Simulation summary

Within r²SCAN+rVV10, Ni3MgGdB (space group #191) is found to have a specific surface energy of the easiest face in its most favourable termination of 1.14 J m-2 and a work function Φ for the most stable facet and termination of 4.24 eV.
Within DFT-r2SCAN, Sr3WO6 (space group P21/c) is found to have a theoretical density of 6.11 g cm⁻³, an energy relative to competing phases of 6 meV per atom and a cohesive energy per atom of 6.02 eV/atom.
SnPdLi4 (space group #156) was studied in DFT-r2SCAN, where its magnetic moment equals 0.00 μB/atom.
Within DFT-r2SCAN, the (001) surface of Ni3PdSn4 (space group P21/m) (no spin) is found to have a work function φ of 4.28 eV.
Within r²SCAN+rVV10, GaBi (space group P4/nmm) is found to have a shear modulus μ of 10 GPa and a Young's modulus of 27 GPa.
A (112) slab of Cu5Pd5Sm2 (space group #65) was studied in DFT-r2SCAN, where its surface formation energy equals 1.54 J m-2.
ordered NiSn0.75Si0.25 (space group #11) was studied in DFT-r2SCAN, where its incompressibility equals 120 GPa.
ordered CdSe0.2S0.8 (space group #160) was studied in evGW0, where its computed bandgap equals 2.12 eV.